## CsSr5N10 in Cmme
r2SCAN+rVV10 results
largest atomic moment: 0.26 μB
magnetisation: 0.00 T
size of the spin polarisation at Fermi level: 0.00 %

## orthorhombic ZnIn2TiO6 in Pmmn
DFT (r2SCAN) results
bulk modulus: 177 GPa

## rhombohedral HgSnF6 in R-3, (2-1-16) facet
r2SCAN+rVV10 results
surface energy: 0.57 J/m²

## rhombohedral Ca3Ir2 in R-3
DFT (r2SCAN) results
remark: the magnetic order is undecided
largest atomic moment: 0.19 μB
magnetisation: 0.05 T
size of the spin polarisation at Fermi level: 31 %